First-principles data

At the DFT (PBEsol) level, platinum monoboride (Pnma) shows a calculated density of 15.05 g/cm³, a mean nearest-neighbour distance of 2.011 Å, a unit-cell edge length a of 5.912 Å, a lattice constant b of 3.036 Å, a unit-cell edge length c of 5.063 Å and a mean distance between the platinum site and the 7 closest atoms of 2.460 Å. Experimentally, PtB (hexagonal, P63/mmc) has a density of 17.25 g/cm³ (theoretical density from lattice). At the DFT (LDA) level, TaVNi$_6$ (Cmmm) (+2% uniaxial strain along [100]) shows a near-Fermi-level density of states (DOS, window half-width ≈ 0.2 eV) of 0.566 states/eV per atom. At the DFT (PBEsol) level, ordered LiTe$_{0.5}$S$_{0.5}$ (Cm) (remark: doubtful: it relaxed to a cell whose proportions differ from the given one's by over 8%) shows a ⟨ε$_∞$⟩ of 12.37 and a long-wavelength index of refraction (isotropic average) of 3.517. According to HISS, Cu$_6$In$_2$N (Fm-3m) (remark: without LO-TO splitting) has an ω$_{max}$(Γ) of 422 cm^-1.